Q: What does r²SCAN+U give for FeZr3F15 (R-3c) (at 300 K)?
A: The third-order force as a percentage of the second-order force for classical thermal displacements is 16, the 4ph percentage of the scattering rate of heat-carrying modes is 11 and the coherences' conductivity κ<sub>C</sub> as a percentage of total lattice thermal conductivity is 27.

Q: What does DFT-r2SCAN give for cotunnite HfO2 (Pnma)?
A: The formation energy relative to the convex hull is 116 meV atom⁻¹, the E<sub>coh</sub> is 7.70 eV atom⁻¹, the calculated density is 11.76 g/cm³ and the SOC-corrected formation energy is -3.680 eV atom⁻¹.
Measurements on HfO2 (phase not stated) find a cohesive energy of 7.98 eV per atom (atomization enthalpy at 298 K, from measured heats, thermochemical cycle), a density of 10.2 g/cm³ and a formation enthalpy of -1113.7 kJ/mol, or -3.8476 eV/atom.

Q: What does r²SCAN+SOC give for MgIn2Se2S2 (R-3m)?
A: The a-axis electrical conductivity per relaxation time σ/τ of the undoped material at 900 K is 0.00055 ×10¹⁸ per Ω m s and the ratio of c-axis electrical conductivity to relaxation time at 900 K without doping is 0.00033 ×10¹⁸ per Ω m s.

Task: estimate the DFT-r2SCAN result for tetragonal CdIn<sub>2</sub>GeN<sub>4</sub> (I-42m, No. 121).
Answer: static dielectric constant 13.2